Calculated properties

[r2SCAN + defect scattering theory] Ru2Si (Pnma, #62), chlorine interstitial defect (remark: not checked against measurements; a host atom left its site as it relaxed): isotropic average of the dilute-limit defect resistivity per at.% = 53.3 μΩ cm per at.%, specific residual resistivity along the a axis (dilute limit) = 74.5 μΩ cm per at.%, b-axis residual resistivity per atomic percent in the dilute limit = 27.6 μΩ cm per at.%, dilute-limit defect resistivity per at.% for current along c = 57.7 μΩ cm per at.%
[r²SCAN] V_O with added N near the a-SiO2/a-InGaZnO4 interface (model 2), a-InGaZnO4 side of interface 1, d = 1.2 Å (remark: one site in one model; a metastable level in HSE06; the glass itself may hold the carrier; an unsure charge correction; the same calculation in HSE06 missed its lab check): (+3/+2) charge transition level above the a-InGaZnO4 VBM = 0.20 eV
[rev-vdW-DF2] (10-10) surface of AlN with one NH2 group bonded to each outermost aluminum and one hydrogen atom to each outermost nitrogen, band of the N-H stretch of weakly hydrogen-bonded NH bonded to three Al (one mode per cell) at the reacting site after the step N-H* + HfCl4 → N-HfCl3* + HCl, 0.9 nm² per periodic cell (remark: the product may have lower forms): mean length of the bonds involved in the stretch = 1.037 Å
[ωB97M-V//ωB97X-D3(BJ)] gas-phase dissociation SiMe3Br → SiMe2Br + CH3 (remark: not checked against measurements): ΔE_diss(0 K) = 4.00 eV
[HISS] threefold-coordinated Si atom with one dangling bond and three N neighbours, near the interface between Si3N4 and the polar faces of Al0.25Ga0.75N, 1.0 Å into the amorphous Si3N4 from interface 2, the N face, (000-1), of Al0.25Ga0.75N against Si3N4, total charge +1, reaction: Si-H + H on an anion → bare Si + H2 (remark: one path at one site in one model; the bonds that change differ from those named; not checked against measurements): E_TS − E_IS = 1.98 eV
[r²SCAN] amorphous 2:1:2 indium-gallium-zinc oxide, 12 O atoms (those within 4 Å of the defect) at interstitial H (charge -1; as H on metal; nearest metals Zn at 1.6 Å, Ga at 1.8 Å, In at 3.0 Å, Zn at 3.5 Å and In at 3.5 Å) (remark: not checked against measurements; a learned potential made the glass; usually not the lowest form at this charge; includes a lasting rearrangement of the glass; without the cell's charged background, about 0.2 eV higher per unit of positive charge): initial-state ⟨E_B(defect) − E_B(no defect)⟩ for the O 1s level of the same atoms = 0.06 eV
[transition-state theory on optB88-vdW//r2SCAN+rVV10] bare Ru(0001), reaction Mo(PhEt)2 → C16H19Mo* + H* (by C-H scission; Mo(PhEt)2 = bis(ethylbenzene)molybdenum), 1.01 nm² cell, gas at 10 Pa (remark: r2SCAN+rVV10 missed its lab check on sticking probabilities; a structure isn't fully relaxed; crowded by its periodic images): log10 of the probability of reaction per gas-surface collision at 250 °C = 0.0
[scalar-relativistic r2SCAN] Cu–Bi pair (neutral atoms, isolated), most stable electronic state found within the spin-unrestricted approach: N_α − N_β at R = 0.45 Å = 0.00, N_α − N_β at R = 0.5 Å = 0.00, N_α − N_β at R = 0.6 Å = 0.00, N_α − N_β at R = 0.7 Å = 0.00, N_α − N_β at R = 0.8 Å = 0.00, N_α − N_β at R = 0.9 Å = 0.00
[transition-state theory on r2SCAN+rVV10] amorphous silicon oxycarbide with 9% C and no H (modelled as Si42C10O64), reaction Si-O + H2 → Si-H + H-O of one molecule with one Si-O bond, at one 1.7 Å bond picked for a low transition state, with the attacked Si bonded to 3 O and 1 C, and the leaving O to 2 Si at an angle of 125° to the bond (remark: not checked against measurements; the glass is a bond-switching model; no tunnelling or back reaction): log10 of the attempt frequency in s⁻¹ at 25 °C, including the zero-point energy factor = 9.3, log₁₀ k (k in s⁻¹, from the reactant complex, 400 °C) = -2.7, base-10 logarithm of the per-bond reaction rate in s⁻¹ under equilibrium with the gas phase (p = 1 bar, T = 400 °C) = -4.6, log10 of the attempt frequency in s⁻¹ at 400 °C, including the zero-point energy factor = 9.2, log₁₀ k (k in s⁻¹, from the reactant complex, 900 °C) = 2.2, base-10 logarithm of the per-bond reaction rate in s⁻¹ under equilibrium with the gas phase (p = 1 bar, T = 900 °C) = 0.2
[GGA-PBEsol] Si-doped wurtzite Al0.75Sc0.25N with Si on 18.8% of cation sites and charge-compensating vacancies on 6.25% of cation sites, zero external stress, random alloy modelled by one Al24Sc12Si9N48 SQS: static dielectric tensor component ε_11 = ε_22 at constant strain (3 ∥ c) = 10.02, ε_33^S (static) = 17.03
[r2SCAN+rVV10] Pca2₁ ZrO2 with 3.12% Nb on cation sites and 1.56% N on anion sites, σ = 0, one Zr31NbO63N SQS supercell, coherent polarization reversal with polar/spacer layer exchange (remark: not checked against measurements): energy of the polarization-reversed state with respect to the starting state, for a fixed dopant arrangement = 1.7 meV per formula unit, spontaneous polarization P_s (half the switched charge along c) = 54.1 μC/cm2
[GGA-PBEsol] supported Mo_4 cluster on θ-TaN(0001) terminated by a complete NH layer at the next N positions, lowest in energy among the heaped or upright isomers (remark: an idealized termination): min. d(Mo–Mo), intracluster = 2.35 Å, d_min(N_surf) = 2.04 Å, net Bader charge of the cluster = 2.04 e, sum of the Hirshfeld spin moments of the cluster atoms = 0.0 μB, cluster/support interaction energy with the isolated cluster kept at its adsorbed geometry (positive for attraction) = 7.78 eV
[r2SCAN-D4//ωB97X-D3(BJ)] gas-phase dissociation InMeEt → InMe + C2H5 (remark: not checked against measurements): ΔE_diss(0 K) = 0.84 eV
[HSE] rutile SnO2, yttrium-on-tin substitution, lowest-energy structure taken separately for each charge (remark: the supercell may bias an open shell's anisotropy; not checked against measurements): strain derivative of the formation energy in charge state 0 under tensile biaxial strain in the (001) plane = -147 meV/%, formation energy change per unit tensile strain under [100] uniaxial stress, defect charge 0 = -31 meV/%
[HISS] an O vacancy near the interface of SiO2 on 4H-SiC(11-20), 2.0 Å into the amorphous SiO2 from interface 1, at a site bonded to 2 Si (remark: one site in one model; a metastable level in HSE06; the same calculation in HSE06 missed its lab check): position of the +2/+1 charge transition level relative to the valence-band maximum of 4H-SiC = 0.16 eV, position of the +1/0 charge transition level relative to the valence-band maximum of 4H-SiC = 0.19 eV
[ωB97M-V//r2SCAN+rVV10] CoCl2(10-14), reaction Co* + 2 Cl* + Hhfac(g) → Co vacancy + CoCl(hfac)(g) + HCl(g) at a top Co atom (originally bonded to 5 Cl), 1.49 nm² cell (remark: r2SCAN+rVV10 missed its lab check on which materials etch): overall reaction energy per atom removed = 2.82 eV
[PBEsol on HSE06 geometries] monoclinic HfO2 (P21/c, #14), oxygen self-interstitial, charge +1, spin 1/2, about C1 symmetry, nucleus: Hf with 8 O at 2.08 to 2.28 Å, 2.17 Å from the atom with the most spin (remark: the isotropic part lacks core polarization): ¹⁷⁷Hf Fermi contact hyperfine interaction = -12.6 MHz, dipolar ¹⁷⁷Hf hyperfine coupling constant T (A∥ = a_iso + 2T) = -0.29 MHz
[rev-vdW-DF2//r2SCAN+rVV10] bare (110) face of tungsten, reaction Mo(CO)6 → Mo(CO)5* + CO* at a full inhibitor layer of trimethoxy(propyl)silane (bound by Si(nPr)(OMe)3 → SiC5H13O2* + CH2O* + ½ H2; 2.0 per nm²), less one molecule per cell,, in-plane cell area 1.48 nm² (remark: not checked against measurements; the reference layer relaxed to a lower form): reaction energy from the separated reactants to the adsorbed products = -4.48 eV
[HISS] substitutional nitrogen impurity (N_O) in amorphous In-Ga-Zn-O of composition In:Ga:Zn = 3:2:1, O site originally coordinated by Ga (2.00 Å) and three In (2.15, 2.17 and 2.23 Å) (remark: a learned potential made the glass; not checked against measurements, and a related check on crystals missed; a single hole may be bound too weakly; one site in one model): effective Hubbard correlation energy U of the defect = 0.11 eV
[ωB97X-D3(BJ)] gaseous HOBr, name: hypobromous acid: Hirshfeld charge on O = -0.23 e, Hirshfeld charge on H = 0.18 e, Hirshfeld charge on Br = 0.05 e
[HSE06 at r2SCAN's lattice] alpha-Al2O3 (R-3c), C on Al's site next to a vacancy of O, charge +3, C1 symmetry, local vibrational mode: the 2nd highest of 3 (remark: its lab check passed, but had no case like this): harmonic vibrational frequency = 1484 cm^-1
[detailed balance with unit sticking on optB88-vdW//rev-vdW-DF2] SiH3Br adsorbed on the Si-terminated NbSi2(10-12) surface (remark: the same calculation in rev-vdW-DF2 missed its lab check on binding energies): log10(k_d/s⁻¹) for desorption at 200 °C = 7.9, log10(k_d/s⁻¹) for desorption at 300 °C = 9.4, log10(k_d/s⁻¹) for desorption at 400 °C = 10.5
[HSE06 + one-dimensional multiphonon theory] 4H-SiC, palladium-on-silicon substitution, h configuration on the Si sublattice, M(q = +2) = 0 μ_B, M(q = +1) = 1 μ_B (remark: other routes probably dominate; such values missed their lab check badly, and real capture can be far faster): σ_p (direct multiphonon, 300 K, q = +1) = 1.8e-20 cm², σ_p (direct multiphonon, 150 K, q = +1) = 3.1e-21 cm², σ_p (direct multiphonon, 450 K, q = +1) = 4e-20 cm², hole capture coefficient C_p at 300 K by direct multiphonon capture, initial charge state +1 = 1.7e-13 cm³/s, activation energy of the hole capture cross section near 300 K for charge state +1 = 0.06 eV
[ωB97M-V/SMD//B3LYP-D4 with no outer waters] [Cu(OH)2(H2O)3](aq), square pyramidal, doublet: lowest Cu–OH Wiberg bond index = 0.29, max. WBI(Cu–OH) = 0.30, lowest Wiberg index between copper and an aqua ligand = 0.06, maximum copper–water bond order (Wiberg) = 0.14
[LAK on r2SCAN geometries] amorphous In-Zn oxide (In:Zn = 1:5), Zn atom (bonded to 4 O; 3.41 Å from the defect) at an O vacancy holding one H (charge +1; as H on metal; the missing O was bonded to 4 Zn; nearest metals Zn at 2.0 Å, Zn at 2.1 Å, Zn at 2.2 Å, Zn at 2.6 Å and Zn at 3.6 Å) (remark: such values missed their lab check; a learned potential made the glass; includes a lasting rearrangement of the glass; the sign means little, as η is near 1): zinc-67 quadrupolar coupling C_Q = 16.3 MHz
[PBEsol on r2SCAN+rVV10 geometries] a free-standing (110) film of 6 cation layers cut from tetragonal (P42/nmc) Hf0.5Zr0.5O2, indexed on a 3.6 × 3.6 × 5.2 Å cell, Hf and Zr in alternate planes, 1×2 cell, bare, held to its symmetry (remark: not checked against measurements; keeps its phase only while its symmetry is held): E_surf (mean of both faces) = 1.74 J m-2, ΔE vs. bulk monoclinic (P21/c) = 580.1 meV per cation, abs. face-to-face vacuum-level offset = 0.00 eV
[RPBE//r2SCAN+rVV10] silanol-terminated SiO2(101) in the α-cristobalite structure, α_OH = 4.9 OH/nm² (single silanols only), reaction O-H* + O-HfCl3* → (O)2HfCl2* + HCl (later ligand exchange; following O-H* + HfCl4 → O-HfCl3* + HCl; the grafted Hf is bonded to one O and one OH of the surface), in-plane supercell area 1.63 nm² (remark: r2SCAN+rVV10 missed its lab check on barriers): activation energy = 0.62 eV, ΔE‡_rev (adsorbed products) = 0.27 eV, max(E_j − E_i) over all states i and later states j of the reaction path, including the desorbed state = 0.62 eV
[GGA-PBEsol] B2 NiAl (Pm-3m, #221), palladium-on-aluminum substitution (remark: not checked against measurements): ΔE_f at a hydrostatic volume change ΔV/V_0 = -1.5% = 33 meV, ΔE_f at a hydrostatic volume change ΔV/V_0 = +1.5% = -30 meV, formation energy shift under -2% in-plane biaxial strain on (001) = -24 meV, formation energy shift under +2% in-plane biaxial strain on (001) = -79 meV, formation energy change ΔE_form (uniaxial stress ∥ [100], -1% strain) = 0 meV, formation energy change ΔE_form (uniaxial stress ∥ [100], +1% strain) = -9 meV
[r2SCAN+rVV10] glassy GeS2, reaction Ge-S + HF → Ge-F + H-S of one molecule with one Ge-S bond, attack on Ge bonded to 4 S, cleaving one typical 2.26 Å bond to S that bridges 2 Ge at 82° (remark: this method missed its lab check on reaction energies; a learned potential made the glass): change in Gibbs free energy on reaction at 1 bar per gaseous species and 25 °C = 0.26 eV, change in Gibbs free energy on reaction at 1 bar per gaseous species and 400 °C = 0.79 eV, change in Gibbs free energy on reaction at 1 bar per gaseous species and 900 °C = 1.46 eV
[PBE0-D3(BJ)//ωB97X-D3(BJ)] the gas-phase dissociative electron attachment e⁻ + Ni(C2Me2)(CO)2 → Ni(C2Me2)(CO)⁻ + CO, C2Me2: 2-butyne (remark: not checked against measurements; the double hybrid and the other functionals disagree): thermochemical reaction threshold ΔE(0 K) = 1.14 eV
[r2SCAN on HSE06 geometries] rutile TiO2 (P42/mnm), Cu on Ti's site, charge 0, spin 3/2, about C1 symmetry, nucleus: Ti with 6 O at 1.81 to 2.14 Å, 3.06 Å from the atom with the most spin (remark: a lower, rearranged state exists): ∫(ρ↑ − ρ↓) dV over the atom's Voronoi cell = -0.019 electrons
[DD-r2SCAN] diamond cubic Si (Fd-3m), vacancy of Si, net spin 0 μB at charge 0 and 1 μB at charge -1 (remark: the spin is unsure; a lower electronic state was found; such values missed their lab check): reorganisation energy λ for q = 0, starting at the q = -1 equilibrium geometry = 0.15 eV, mean number of phonons emitted (Huang–Rhys factor) on relaxing in charge state 0 from the charge -1 geometry = 11, effective harmonic phonon energy of the q = 0 potential energy curve in the 0/-1 configuration coordinate diagram = 13 meV, reorganisation energy λ for q = -1, starting at the q = 0 equilibrium geometry = 0.20 eV, mean number of phonons emitted (Huang–Rhys factor) on relaxing in charge state -1 from the charge 0 geometry = 13, effective harmonic phonon energy of the q = -1 potential energy curve in the 0/-1 configuration coordinate diagram = 16 meV